Compound & Space group & Case & Theory & Remark & Energy of substitution [eV] \\
\hline
Ga6InAs7 & Imm2 & substitutional Ge on the Ga site (site 2 of 3), 1 of 12 replaced & DFT-PBEsol & doubtful & 1.15 \\
Cd2GeAs4 & Pnma & substitutional Ag on the Cd site, 1 of 8 replaced & DFT-PBEsol & - & 0.49 \\
BiGaIr2Nb2 & Fdd2 & substitutional Os on the Ir site, 1 of 8 replaced & SCAN+rVV10 & doubtful: it includes the strain energy of another functional's geometry & 1.71 \\
Sn2Pb3SeTe4 & Cm & substitutional P on the Te site (site 2 of 4), 1 of 12 replaced & vdW-DF & doubtful: it includes the strain energy of another functional's geometry & 1.54 \\
ordered In0.75Al0.25As0.75Sb0.25 & Pmm2 & substitutional S on the Sb site, 1 of 4 replaced & DFT-r2SCAN & - & -0.30 \\
ilmenite SnCdO3 & - & substitutional Rh on the Sn site, 1 of 8 replaced & DFT-PBEsol & - & 3.42 \\
GaAu2PdSc4 & R-3m & substitutional In on the Ga site, 1 of 4 replaced & DFT-PBEsol & - & 0.38 \\
ScY3O6 & R-3 & substitutional Ag on the Y site, 1 of 12 replaced & DFT-r2SCAN & - & 10.77 \\
ZnMg5O6 & P-3m1 & substitutional In on the Zn site, 1 of 4 replaced & r2SCAN+D3(BJ)-ATM & - & 2.67 \\
NiTi2 & Fd-3m & substitutional Ga on the Ni site, 1 of 8 replaced & DFT-r2SCAN & - & -0.12 \\
K4HClBr2 & P2/m & substitutional S on the Cl site, 1 of 4 replaced & r2SCAN+D4 & - & 3.38 \\
Au2Nb3 & I4/mmm & substitutional Y on the Au site, 1 of 10 replaced & DFT-HSE06 & - & 0.83 \\